Within r2SCAN, CdTa2O6 in P42/mnm is found to have a net magnetization of 0.0 Bohr magnetons per atom.
Ti2Al5Ge in P-4m2, no. 115 was studied in r2SCAN, where its net magnetization equals 0.0 Bohr magnetons per atom.
Within r2SCAN, Lu3AlO6 in R-3, no. 148 is found to have a net magnetization of 0.0 Bohr magnetons per atom.
Within r2SCAN, BaCa8Y4Hf16Cu6Te12Se in P4/mmm, no. 123 is found to have a net magnetization of 0.0 Bohr magnetons per atom.
Y2Sc2SnSiO in P4/nmm, no. 129 was studied in r2SCAN, where its net magnetization equals 0.0 Bohr magnetons per atom.
Within r2SCAN, Ti47VCoGe47 in Pm, no. 6 (remark: the magnetic order is undecided) is found to have a net magnetization of 0.0 Bohr magnetons per atom.
Mg6BeB14O26F4 in F23 was studied in r2SCAN, where its net magnetization equals 0.0 Bohr magnetons per atom.
As2O5 in P21/c was studied in HSE06, where its net magnetization equals 0.0 Bohr magnetons per atom.
Within r2SCAN, AlHf6TiN10 in Cm, no. 8 is found to have a net magnetization of 0.0 Bohr magnetons per atom.
LaNiRu in Imma, no. 74 was studied in r2SCAN (remark: the magnetic order is undecided), where its net magnetization equals 0.0 Bohr magnetons per atom.
NaLi4CuCo3Si3O12 in Pc was studied in r²SCAN+U, where its net magnetization equals 0.0 Bohr magnetons per atom.
Within r2SCAN, Ba31O30(OH)Cl in I4mm is found to have a net magnetization of 0.0 Bohr magnetons per atom.
Within r²SCAN+rVV10, Zn4In3Ga3As6Te4 in P1, no. 1 is found to have a net magnetization of 0.0 Bohr magnetons per atom.
Within r2SCAN, Nd2ThPt2 in R-3 (remark: 4f moments left out) is found to have a net magnetization of 0.0 Bohr magnetons per atom.
ThNi3 in R-3m, no. 166 was studied in r²SCAN+rVV10, where its net magnetization equals 0.0 Bohr magnetons per atom.
Within r2SCAN, Hf5Zr4N10 in P6_3/mmc, no. 194 is found to have a net magnetization of 0.0 Bohr magnetons per atom.
Within r2SCAN, Be27S26 in F-43m, no. 216 is found to have a net magnetization of 0.0 Bohr magnetons per atom.
Within r²SCAN+D4, TaMoTe4 in Pmma, no. 51 is found to have a net magnetization of 0.0 Bohr magnetons per atom.
Within r2SCAN, TiTaVCo3Sn2Bi in Cm, no. 8 is found to have a net magnetization of 0.0 Bohr magnetons per atom.
Within r²SCAN+rVV10, Mg10Sb2Te7 in Imm2, no. 44 is found to have a net magnetization of 0.0 Bohr magnetons per atom.
Within r2SCAN, Na3ScIn2S6 in C2/m is found to have a net magnetization of 0.0 Bohr magnetons per atom.
Mo2Ru5Zn3 in Cmcm, no. 63 was studied in r2SCAN, where its net magnetization equals 0.0 Bohr magnetons per atom.
Zn2Pd2W3MoS16 in Cmm2, no. 35 was studied in r²SCAN+rVV10, where its net magnetization equals 0.0 Bohr magnetons per atom.
Within r²SCAN+rVV10, K2AlBrCl4 in Pbcm, no. 57 is found to have a net magnetization of 0.0 Bohr magnetons per atom.
HgIn2SnSe2S4 in I4_1/amd, no. 141 was studied in r²SCAN+rVV10, where its net magnetization equals 0.0 Bohr magnetons per atom.
TiSn2O4 in P4_2/mbc, no. 135 was studied in PBEsol, where its net magnetization equals 0.0 Bohr magnetons per atom.
Within r2SCAN, CaMg3AlO4N in R3m, no. 160 is found to have a net magnetization of 0.0 Bohr magnetons per atom.
Within r2SCAN, BaSrY26Zn5S23 in P4/mmm, no. 123 is found to have a net magnetization of 0.0 Bohr magnetons per atom.
Within r2SCAN, Ni6PtSn in Fm-3m, no. 225 is found to have a net magnetization of 0.5 Bohr magnetons per atom.
Ir2CuP2Br in I4/mmm, no. 139 was studied in r2SCAN, where its net magnetization equals 0.0 Bohr magnetons per atom.
Within r²SCAN+U, UGe7V8O32 in Fmm2, no. 42 (remark: the magnetic order is undecided) is found to have a net magnetization of 0.2 Bohr magnetons per atom.
BaSrCu2 in Pmmn, no. 59 was studied in r2SCAN, where its net magnetization equals 0.0 Bohr magnetons per atom.